TlPb2Br5 (space group I4/mcm) / r²SCAN+rVV10 / mean atomic volume: 31 Å^3/atom
Ni4VO4(PO4)F2 (space group P21/c) / r²SCAN+U / volumetric mass density: 4.51 g/cm³ / decomposition energy (negative if stable): 33 meV/atom
Ni15Zn4As (space group No. 123) / r²SCAN / G: 81 GPa / Young's modulus: 214 GPa
VFe2Al3 (space group No. 164) / r²SCAN / G: 71 GPa / Young's modulus: 180 GPa
Os2AlSi2 (space group No. 139) / vdW-DF-cx / mean atomic volume: 13 Å^3/atom
Mn3InO6 (space group No. 206) / r²SCAN / ΔE_f: -2.0 eV per atom
ZrTa2N (space group No. 129) / the Boltzmann equation for a metal (on r²SCAN's electron-phonon coupling, with PBEsol's spin-orbit correction) / electron λ_mfp (300 K, r2SCAN, any SOC correction applied): 3.6 nm / ρ_ph(300 K): 38.31 μΩ-cm / r2SCAN resistivity of a square wire of width 8 nm at 300 K, including any spin-orbit correction: 47.7 μΩ-cm / Drude relaxation time at 300 K (r2SCAN, with any spin-orbit correction): 7.2 fs / maximum-to-minimum directional resistivity ratio from r2SCAN with any spin-orbit coupling correction: 1.53 / phonon-limited resistivity at 300 K along the most conductive direction (r2SCAN, with any spin-orbit correction): 33.88 μΩ-cm
sigma-Ta11Al4 / r²SCAN / bulk modulus K: 186 GPa